DFT results

## CsRbI2 (space group R-3m)
PBE results
lattice constant a: 5.417 Å
lattice constant c: 26.61 Å
density: 3.479 g/cm³
mean distance to the nearest neighbour: 3.802 Å
shortest distance between two atoms: 3.769 Å

## hexagonal BN (space group P6̄m2, No. 187), 2D sheet, 1-layer
LDA results
electron affinity: 1.47 eV
experimental value: BN (cubic, F-43m): electron affinity -0.3 eV

## GaInAl₄Se₆, 2D sheet
PBE0@PBE results
remark: doubtful
electron affinity: 3.21 eV

## orthorhombic CdZnBe₂Se₃Te (space group Pmm2, No. 25)
PBE results
mean distance from Zn to its 4 nearest neighbours: 2.490 Å

## rhombohedral AlGaHgO₄ (112̄0) surface (space group R3m, No. 160), 4.7 Å thick film
PBEsol results
mean distance to the nearest neighbour: 1.832 Å
distance between the film's outermost nuclei: 5.350 Å
shortest distance between two atoms: 1.742 Å

## Ga4Al2As5N (space group Pm)
PET-OMat-S (machine-learned potential) results
bulk modulus: 69 GPa

## C15 Al₂Y, neutral Y on the Al site, 24 atoms per supercell
WC results
density of states within about 0.4 eV of the Fermi level: 0.575 states/eV per atom

## Rh, (111) film, about 9 Å thick
SCAN results
density of states within about 0.2 eV of the Fermi level: 1.475 states/eV per atom